First-principles data

r²SCAN+SOC run on Ba3Rh3CuIr2Sn6 (space group F222) (remark: doubtful: it includes the strain energy of another functional's geometry) finished: formation energy = -0.53 eV per atom
HSE06+D3(BJ) run on Pt3TeSe5 (space group R3) (remark: doubtful: it includes the strain energy of another functional's geometry) finished: formation energy = -0.45 eV per atom
PET-MAD-S 1.6 (machine-learned potential) run on CsIBrF (space group I4/mmm) finished: formation energy = -1.62 eV per atom
DFT-PBEsol run on Ga3N2P (space group Imm2) finished: formation energy = -0.37 eV per atom
DFT-PBEsol run on Ir2Mg4GeSi (space group P-6m2) finished: formation energy = -0.53 eV per atom
DFT-r2SCAN run on BiAgSr (space group Pnma) (remark: doubtful: it includes the strain energy of another functional's geometry) finished: formation energy = -0.70 eV per atom
DFT-PBEsol run on SnFe2Sr3O9 (space group P-3m1) finished: formation energy = -2.11 eV per atom
RPA@r²SCAN run on Pt3IrB8 (space group Fmm2) finished: formation energy = 0.18 eV per atom
DFT-PBEsol run on Mo4AsP3 (space group Pm) finished: formation energy = -0.57 eV per atom
PET-OMAD-S (machine-learned potential) run on Al2GaPdIr2Ta3 (space group Amm2) finished: formation energy = -0.58 eV per atom
DFT-PBEsol run on NbZrSb (space group I4/mmm) finished: formation energy = -0.58 eV per atom
DFT-HSE06 run on Ba5Ag (space group P4/mmm) (remark: doubtful: it includes the strain energy of another functional's geometry) finished: formation energy = -0.05 eV per atom
SevenNet-0 (machine-learned potential) run on GaInTi4 (space group C2/m) (remark: doubtful: it relaxed to a cell whose proportions differ from the given one's by over 8%) finished: formation energy = -0.28 eV per atom
r²SCAN+D3(BJ) run on Ga2Mo2C (space group P63/mmc) finished: formation energy = -0.17 eV per atom
r²SCAN+SOC run on AlZn4Pd5 (space group P4/mmm) (remark: doubtful: it includes the strain energy of another functional's geometry) finished: formation energy = -0.65 eV per atom
DFT-HSE06 run on Sn4Ni2Pd (space group C2/m) (remark: doubtful: it includes the strain energy of another functional's geometry) finished: formation energy = -0.36 eV per atom
DFT-PBEsol run on Ta2MgSe3S (space group Pmn21) finished: formation energy = -1.02 eV per atom
SevenNet-l3i5 (machine-learned potential) run on Bi2Ba5O2 (space group C2/m) finished: formation energy = -1.65 eV per atom
r²SCAN+D3(BJ) run on Nb2CSe2 (space group P-3m1) finished: formation energy = -0.93 eV per atom
DFT-PBEsol run on Zn2PdCo (space group P4/mmm) finished: formation energy = -0.27 eV per atom
DFT-PBEsol run on ZnY3N (space group Cmcm) finished: formation energy = -0.86 eV per atom
DFT-HSE06 run on Al10As3P5Sb2 (space group Pm) (remark: doubtful: it includes the strain energy of another functional's geometry) finished: formation energy = -0.28 eV per atom
optB86b-vdW run on Pt8Rh (space group I4/mmm) (remark: doubtful: it includes the strain energy of another functional's geometry) finished: formation energy = 0.00 eV per atom
BEEF-vdW run on MoWLa2C3 (space group Cm) (remark: doubtful: it includes the strain energy of another functional's geometry) finished: formation energy = -0.23 eV per atom
DFT-PBEsol run on Ag5Cu3Pd (space group Imm2) finished: formation energy = 0.03 eV per atom
MS0 run on MgIrNiGa (space group F-43m) (remark: doubtful: it includes the strain energy of another functional's geometry) finished: formation energy = -0.40 eV per atom
DFT-PBEsol run on Ag6TeO6 (space group R-3) finished: formation energy = -0.37 eV per atom
rev-vdW-DF2 run on GaInS2 (space group Cm), atomically thin sheet, 1L finished: formation energy = -0.51 eV per atom
TM run on Bi4Ca4O8IBr2Cl (space group P1) (remark: doubtful: it includes the strain energy of another functional's geometry) finished: formation energy = -2.07 eV per atom
mBEEF run on InPtMg (space group I4mm) (remark: doubtful: it includes the strain energy of another functional's geometry) finished: formation energy = -0.61 eV per atom
PET-OMat-S (machine-learned potential) run on TaFeAs (space group P-62m) finished: formation energy = -0.31 eV per atom
DFT-PBEsol run on Pd2NpSi2 (space group I4/mmm) (remark: not the ground state) finished: formation energy = -0.56 eV per atom